Simulation summary

| Crystal | System | Theory | Remark | Result |
|---|---|---|---|---|
| rearranged form of amorphous SiO2 with OH, after adsorbing 1.4 HF per nm² | reaction HF(g) → HF(surface, split or whole), 1.45 nm² cell | (RPA+rSE)@PBEsol//r2SCAN+rVV10 | not checked against measurements; a rebuilt layer, which a real surface needn't reach; one patch of a glass that a learned potential made | mean ΔE_rxn from zero up to this coverage -1.17 eV |
| initially bare TiN(100), after adsorbing 1.4 I per nm² | reaction 1/2 I2(g) → I(surface), 0.71 nm² cell | r2SCAN+rVV10 | not checked against measurements | mean ΔE_rxn from zero up to this coverage -2.12 eV |
| InP(110) slab, initially bare, with O surface coverage of 2.0 atoms per square nanometre | reaction O(g) → O(surface), 1.47 nm² surface cell | HSE06//r2SCAN+rVV10 | r2SCAN+rVV10 missed its lab check on metals; a rebuilt layer, which a real surface needn't reach | mean ΔE_rxn from zero up to this coverage -5.37 eV |
| reconstruction of the F-bearing fluorinated (-111) facet of m-HfO2, after HF adsorption (6.1 molecules nm⁻²) | reaction HF(g) → HF(surface, split or whole), 1.31 nm² surface cell | rev-vdW-DF2//r2SCAN+rVV10 | not checked against measurements; a rebuilt layer, which a real surface needn't reach | mean ΔE_rxn from zero up to this coverage -1.10 eV; average reaction energy from 4.6 per nm² to this coverage -1.00 eV |
| GaAs(110) slab, initially bare, with H surface coverage of 8.9 atoms per square nanometre | reaction 1/2 H2(g) → H(surface), 1.35 nm² surface cell | HSE06//r2SCAN+rVV10 | r2SCAN+rVV10 missed its lab check on metals | mean ΔE_rxn from zero up to this coverage -0.15 eV; average reaction energy from 5.9 per nm² to this coverage -0.22 eV |
| I-covered Au(100) at a coverage of 3.0 I atoms/nm², starting from the clean surface | reaction 1/2 I2(g) → I(surface), 1.34 nm² surface cell | RPBE//r2SCAN+rVV10 | r2SCAN+rVV10 missed its lab check | mean ΔE_rxn from zero up to this coverage -0.72 eV; average reaction energy from 0.7 per nm² to this coverage -0.71 eV |
| F-covered Cu(100) at a coverage of 11.8 F atoms/nm², starting from the clean surface | reaction 1/2 F2(g) → F(surface), 1.01 nm² surface cell | rev-vdW-DF2//r2SCAN+rVV10 | r2SCAN+rVV10 missed its lab check; a rebuilt layer, which a real surface needn't reach | mean ΔE_rxn from zero up to this coverage -2.74 eV; average reaction energy from 7.9 per nm² to this coverage -2.43 eV |
| OH-covered m-ZrO2(001) with 7.5 nm⁻² bridge-bonded OH, after one-for-one Br-for-OH exchange of 0.9 OH nm⁻² | reaction OH(surface) + HBr(g) → Br(surface) + H2O(g), 1.07 nm² surface cell | HSE06//r2SCAN+rVV10 | not checked against measurements | mean ΔE_rxn from zero up to this coverage 0.04 eV |
| Si(111), with one OH on each top Si atom, after replacing 5.2 OH per nm² by F | reaction OH(surface) + 1/2 F2(g) → F(surface) + 1/2 O2(g) + 1/2 H2(g), 1.15 nm² cell | rev-vdW-DF2//r2SCAN+rVV10 | r2SCAN+rVV10 missed its lab check on metals | mean ΔE_rxn from zero up to this coverage -0.58 eV |
| ZrN(100) slab, initially bare, with O surface coverage of 2.4 atoms per square nanometre | reaction 1/2 O2(g) → O(surface), 0.84 nm² surface cell | RPBE//r2SCAN+rVV10 | not checked against measurements; a rebuilt layer, which a real surface needn't reach | mean ΔE_rxn from zero up to this coverage -3.08 eV; average reaction energy from 1.2 per nm² to this coverage -2.95 eV |
| initially bare cubic TaN(100), after replacing 7.8 N per nm² by 3 F each | reaction N(surface) + 3 HF(g) → 3 F(surface) + NH3(g), 0.77 nm² surface cell | r2SCAN+rVV10 | not checked against measurements; a rebuilt layer, which a real surface needn't reach; r2SCAN+rVV10's magnetism here may be an artefact; the slab may be too thin; the starting surface has a lower form | mean ΔE_rxn from zero up to this coverage -4.26 eV; average reaction energy from 5.2 per nm² to this coverage -4.64 eV |
| Br-covered Pd(111) at a coverage of 5.1 Br atoms/nm², starting from the clean surface | reaction Br(g) → Br(surface), 0.79 nm² surface cell | r2SCAN+rVV10 | this method missed its lab check; its electronic state is in doubt; r2SCAN+rVV10's magnetism here may be an artefact | mean ΔE_rxn from zero up to this coverage -3.25 eV |
| H-passivated 4H-SiC(000-1), one H on each outermost C, after 8.1 H per nm² have been taken up | reaction 1/2 H2(g) → H(surface), 0.98 nm² surface cell | RPA@PBEsol//r2SCAN+rVV10 | r2SCAN+rVV10 missed its lab check on metals; a rebuilt layer, which a real surface needn't reach; on the hexagonally stacked one of this polytype's two terraces | mean ΔE_rxn from zero up to this coverage 0.19 eV |
| rearranged form of bare β-Si3N4(0001), after adsorbing 9.3 H per nm² | reaction H(g) → H(surface), 1.50 nm² cell | HSE06//r2SCAN+rVV10 | not checked against measurements; a rebuilt layer, which a real surface needn't reach; its edge-sharing tetrahedra may be unusually reactive | mean ΔE_rxn from zero up to this coverage -3.53 eV |
| initially bare Rh(111), after adsorbing 8.0 Cl per nm² | reaction Cl(g) → Cl(surface), 0.75 nm² cell | r2SCAN+rVV10 | this method missed its lab check; r2SCAN+rVV10's magnetism here may be an artefact | mean ΔE_rxn from zero up to this coverage -3.34 eV |
| initially bare GaN(10-10), after replacing 2 N by 3 O at 6.1 places per nm² | reaction 2 N(surface) + 3 H2O(g) → 3 O(surface) + 2 NH3(g), 0.99 nm² surface cell | HSE06//r2SCAN+rVV10 | not checked against measurements | mean ΔE_rxn from zero up to this coverage -2.60 eV; average reaction energy from 4.1 per nm² to this coverage -2.44 eV |
| hydroxylated MgO(111) (13.1 bridging OH/nm²) after OH → Br exchange at 1.1 sites per nm² | reaction OH(surface) + HBr(g) → Br(surface) + H2O(g), 0.92 nm² surface cell | r2SCAN+rVV10 | not checked against measurements | mean ΔE_rxn from zero up to this coverage -0.40 eV |
| initially clean Cu2O(111) with 14.5 adsorbed HCl molecules per nm² | reaction HCl(g) → HCl(surface, split or whole), 1.24 nm² surface cell | RPA@PBEsol//r2SCAN+rVV10 | not checked against measurements; a rebuilt layer, which a real surface needn't reach | mean ΔE_rxn from zero up to this coverage -1.12 eV |
| Cl-terminated Ge(100)-(2×1) (one Cl on each dimer atom) after adsorption of 6.3 O per nm² | reaction O(g) → O(surface), 1.28 nm² surface cell | rev-vdW-DF2//r2SCAN+rVV10 | r2SCAN+rVV10 missed its lab check on metals; a rebuilt layer, which a real surface needn't reach | mean ΔE_rxn from zero up to this coverage -5.47 eV |
| rearranged form of fluorinated α-Al2O3(1-102), with terminal F and bridging F, after replacing 1.6 O per nm² by 2 F each | reaction O(surface) + 2 HF(g) → 2 F(surface) + H2O(g), 1.22 nm² surface cell | rev-vdW-DF2//r2SCAN+rVV10 | not checked against measurements; a rebuilt layer, which a real surface needn't reach | mean ΔE_rxn from zero up to this coverage -1.71 eV; average reaction energy from 0.8 per nm² to this coverage -1.85 eV |
| diamond(111), with one H on each top C atom, after replacing 9.1 H per nm² by Cl | reaction H(surface) + HCl(g) → Cl(surface) + H2(g), 0.88 nm² surface cell | RPBE//r2SCAN+rVV10 | r2SCAN+rVV10 missed its lab check on metals | mean ΔE_rxn from zero up to this coverage 1.72 eV; average reaction energy from 4.6 per nm² to this coverage 2.40 eV |
| TiSi2(C54)(001), rearranged from the bare surface, at 11.5 adsorbed S per nm² | reaction S(g) → S(surface), 1.57 nm² surface cell | rev-vdW-DF2//r2SCAN+rVV10 | not checked against measurements; a rebuilt layer, which a real surface needn't reach | mean ΔE_rxn from zero up to this coverage -4.61 eV |
| AlN(0001), with NH2 on three in four of the top Al atoms and NH3 on the rest, after adsorbing 8.0 HCl per nm² | reaction HCl(g) → HCl(surface, split or whole), 1.00 nm² cell | rev-vdW-DF2//r2SCAN+rVV10 | not checked against measurements; the polar slab has an unscreened field | mean ΔE_rxn from zero up to this coverage -1.36 eV; average reaction energy from 6.0 per nm² to this coverage -1.42 eV |
| SrO-terminated tetragonal SrTiO3(001), initially bare, with 0.8 O per nm² each replaced by 2 Br | reaction O(surface) + 2 HBr(g) → 2 Br(surface) + H2O(g), 1.21 nm² surface cell | RPBE//r2SCAN+rVV10 | not checked against measurements | mean ΔE_rxn from zero up to this coverage -3.57 eV |